{"compound": "NbWMo", "space_group": "I4mm", "system": "(110) slab, 11.2 Å thick film", "method": "r2SCAN", "surface energy σ [J/m²]": 2.99}